Compound; Symmetry; System; Theory; Remark; Result
HfZrO4; Cmmm; Bi on Zr's site; r2SCAN with HSE06 band edges; "such peaks were too low in GaN; this method missed its lab check on levels"; peak emission energy Eem for electron capture at charge +1 (if radiative) 2.08 eV
4H-carborundum; -; interstitial Ni atom (Ni_{i}); r2SCAN with HSE06 band edges; "a lower state may be missing; such peaks were too low in GaN"; peak emission energy Eem for electron capture at charge +1 (if radiative) 2.16 eV
monoclinic HfO2; P21/c; interstitial C; r2SCAN with HSE06 band edges; "a lower state may be missing; a charge may not be stable; such peaks were too low in GaN"; vertical emission energy for radiative hole capture by the +1 state 1.82 eV
2H-tungsten(IV) selenide; -; interstitial N atom (N_{i}); r2SCAN+rVV10 with HSE06 band edges; "a lower state may be missing; such peaks were too low in GaN"; peak emission energy Eem for electron capture at charge 0 (if radiative) 0.74 eV
B-Ta2O5; C2/c; Cl on O's site, on the 4e site with 2 Ta neighbours at a mean 1.91 Å; r2SCAN with HSE06 band edges + a polaron self-interaction correction; "such peaks were too low in GaN; this method missed its lab check on levels"; vertical emission energy for radiative hole capture by the 0 state 3.72 eV
2H-tungsten disulphide; -; Pb-on-W substitution (Pb_{W}); r2SCAN+rVV10 with HSE06 band edges; such peaks were too low in GaN; vertical emission energy for radiative hole capture by the -2 state 1.00 eV
3R-molybdenum(IV) sulfide; -; As-on-Mo substitution (As_{Mo}); r2SCAN+rVV10 with HSE06 band edges; "such peaks were too low in GaN; this method missed its lab check on levels"; peak emission energy Eem for electron capture at charge 0 (if radiative) 1.08 eV
beta-trisilicon tetranitride; -; C-on-Si substitution (C_{Si}); r2SCAN with HSE06 band edges; "a charge may not be stable; such peaks were too low in GaN"; vertical emission energy for radiative hole capture by the -1 state 2.80 eV
GaAl7N8; Cm; Zn on Ga's site, an ordered alloy; r2SCAN with HSE06 band edges + a polaron self-interaction correction; "such peaks were too low in GaN; this method missed its lab check on levels"; peak emission energy Eem for electron capture at charge 0 (if radiative) 3.45 eV
normal spinel magnesium aluminum oxide; -; C-on-O substitution (C_{O}); r2SCAN with HSE06 band edges; such peaks were too low in GaN; peak emission energy Eem for electron capture at charge +1 (if radiative) 2.80 eV
ScAl7N8; Cm; La-on-Sc substitution (La_{Sc}), chemically ordered alloy; r2SCAN with HSE06 band edges + a polaron self-interaction correction; such peaks were too low in GaN; peak emission energy Eem for electron capture at charge +1 (if radiative) 3.44 eV
monoclinic ZrO2; P21/c; Sn on Zr's site; r2SCAN with HSE06 band edges; such peaks were too low in GaN; vertical emission energy for radiative hole capture by the -2 state 3.22 eV
h-BN; P63/mmc; Pd on B's site; r2SCAN+rVV10 with HSE06 band edges; such peaks were too low in GaN; vertical emission energy for radiative hole capture by the -1 state 2.55 eV
CuAu-ordered GaAlAs2; P-4m2; Cu-on-Ga substitution (Cu_{Ga}), chemically ordered alloy; r2SCAN with HSE06 band edges; "such peaks were too low in GaN; this method missed its lab check on levels"; peak emission energy Eem for electron capture at charge -1 (if radiative) 0.84 eV
cubic diamond (carbon); -; interstitial Cu atom (Cu_{i}); r2SCAN with HSE06 band edges; "a lower state may be missing; such peaks were too low in GaN"; vertical emission energy for radiative hole capture by the 0 state 2.78 eV
zircon-type hafnium orthosilicate; -; interstitial Al atom (Al_{i}); r2SCAN with HSE06 band edges; "a lower state may be missing; the guest may have taken a host atom's site; the carriers may be the host's own; a charge may not be stable; such peaks were too low in GaN"; vertical emission energy for radiative hole capture by the -3 state 4.62 eV